Q: What does ωB97M-V//ωB97X-D3(BJ) give for the gas-phase dissociation In(iPr-fmd)2⁻ (rearranged) → In(iPr-fmd) + iPr-fmd⁻ (iPr-fmd: N,N'-diisopropylformamidinato) (remark: not checked against measurements)?
A: The reaction energy for dissociation at 0 K is 1.51 eV.

Task: estimate the DFT (r2SCAN) result for CaF$_2$ in Fm$\bar{3}$m (cubic fluorite phase, [110] tensile loading, zero lateral and shear stresses) (remark: past the first instability in r2SCAN).
Answer: transverse strain ε_[001] under an applied tensile strain of 27.5% -0.2 %, transverse strain ε_[001] under an applied tensile strain of 30% 0.0 % and transverse strain ε_[001] under an applied tensile strain of 32.5% 0.2 %